compound, space group, theory, energy of formation [eV per atom]
Sc2VN3, P-3m1, PET-MAD-S 1.6 (machine-learned potential), -1.88